DFT results

crystal & symmetry & method & E_form [eV atom⁻¹] \\
\hline
CsFe4Al7O17 & P6_3/mmc & r²SCAN+U & -2.73 \\
TlVO3 & Pbcm & r²SCAN+U & -1.99 \\
La2FeO4 & I4/mmm & r²SCAN & -3.04 \\
Sm2HfN3 & P2_1/m & r²SCAN & -1.84 \\